Computed values

When a W atom (bonded to 5 Cl, and to O of the surface) of intact adsorbed WCl5 on half-monolayer (2×1) phase of O in triply coordinated sites on Mo(110) (coverage 0.89 × 10¹⁴ cm⁻²) is calculated with r²SCAN+rVV10 (remark: partly dissociated, with a bond stretched by over 18%; at best metastable, as a reacted form is lower), the minimum W–Cl bond length is 2.24 angstrom, the longest W–Cl bond length is 2.72 angstrom, the W–O(surf) bond length is 2.00 angstrom and the height z (z = 0 at the top heavy atom of the adsorbate-free surface) is 2.0 angstrom.